First-principles data

| formula | functional | remark | log10 of the rate constant for desorption in s⁻¹ at 200 °C | log10 of the rate constant for desorption in s⁻¹ at 300 °C | log10 of the rate constant for desorption in s⁻¹ at 400 °C |
|---|---|---|---|---|---|
| MoO2I adsorbed on Mo(111) | detailed balance with unit sticking on rev-vdW-DF2 | this method missed its lab check on binding energies; a pose with a barely broken bond is lower; some starts fell apart, so it may be short-lived | -55.5 | -42.5 | -33.4 |